Within scalar-relativistic CCSD(T), a pair of neutral V and Y atoms in vacuum (lowest-lying state found, classical elastic scattering, repulsive part of the interaction, vs. relative kinetic energy) (remark: not checked against measurements; less sure, as one determinant describes the pair poorly) is found to have a MTCS at 100 eV of 3.89 Å², a MTCS at 300 eV of 2.43 Å², a MTCS at 1000 eV of 1.31 Å² and a MTCS at 3000 eV of 0.650 Å².

Within scalar-relativistic CCSD(T), a pair of neutral P and Ni atoms in vacuum (lowest-lying state found, classical elastic scattering, repulsive part of the interaction, vs. relative kinetic energy) (remark: not checked against measurements; less sure, as one determinant describes the pair poorly) is found to have a MTCS at 100 eV of 2.81 Å², a MTCS at 300 eV of 1.75 Å², a MTCS at 1000 eV of 0.894 Å² and a MTCS at 3000 eV of 0.418 Å².

Within scalar-relativistic LDA, a pair of neutral Ni and Cu atoms in vacuum (lowest-lying state found, classical elastic scattering, repulsive part of the interaction, vs. relative kinetic energy) (remark: not checked against measurements) is found to have a MTCS at 100 eV of 3.32 Å², a MTCS at 300 eV of 2.10 Å², a MTCS at 1000 eV of 1.11 Å² and a MTCS at 3000 eV of 0.579 Å².

a pair of neutral K and Sr atoms in vacuum (lowest-lying state found, classical elastic scattering, repulsive part of the interaction, vs. relative kinetic energy) was studied in scalar-relativistic LDA (remark: not checked against measurements), where its MTCS at 100 eV equals 4.45 Å², its MTCS at 300 eV equals 2.55 Å², its MTCS at 1000 eV equals 1.23 Å² and its MTCS at 3000 eV equals 0.590 Å².

an isolated pair of neutral W and Au atoms (lowest electronic state found, classical scattering by the repulsive part of the potential, by centre-of-mass energy) was studied in scalar-relativistic LDA (remark: not checked against measurements), where its MTCS at 100 eV equals 5.42 Å², its MTCS at 300 eV equals 3.66 Å², its MTCS at 1000 eV equals 2.21 Å² and its MTCS at 3000 eV equals 1.31 Å².

Within scalar-relativistic ωB97M-V, a pair of neutral Ne and In atoms in vacuum (lowest-lying state found, classical elastic scattering, repulsive part of the interaction, vs. relative kinetic energy) (remark: not checked against measurements) is found to have a MTCS at 100 eV of 3.46 Å², a MTCS at 300 eV of 2.03 Å², a MTCS at 1000 eV of 0.993 Å² and a MTCS at 3000 eV of 0.466 Å².

a pair of neutral F and Cr atoms in vacuum (lowest-lying state found, classical elastic scattering, repulsive part of the interaction, vs. relative kinetic energy) was studied in scalar-relativistic LDA (remark: not checked against measurements), where its MTCS at 100 eV equals 2.13 Å², its MTCS at 300 eV equals 1.23 Å², its MTCS at 1000 eV equals 0.615 Å² and its MTCS at 3000 eV equals 0.265 Å².

Within scalar-relativistic ωB97M-V, a pair of neutral Ti and Sn atoms in vacuum (lowest-lying state found, classical elastic scattering, repulsive part of the interaction, vs. relative kinetic energy) (remark: not checked against measurements) is found to have a MTCS at 100 eV of 4.60 Å², a MTCS at 300 eV of 2.76 Å², a MTCS at 1000 eV of 1.43 Å² and a MTCS at 3000 eV of 0.735 Å².